## W2GaP (P4mm, tetragonal)
HSE06 results
Debye temperature from elastic wave velocities: 449.6 K

## ScTaB2 (Amm2)
SevenNet-l3i5 (machine-learned potential) results
remark: without LO-TO splitting
top zone-centre optical mode: 579 1/cm

## AlPGeS (P3m1)
r2SCAN+D3(BJ) results
lowest zone-center optical phonon frequency (negative if imaginary): 84.39 1/cm

## CsMg4SbBi2 (P4/mmm, tetragonal)
PBEsol results
remark: without LO-TO splitting
top zone-centre optical mode: 262 1/cm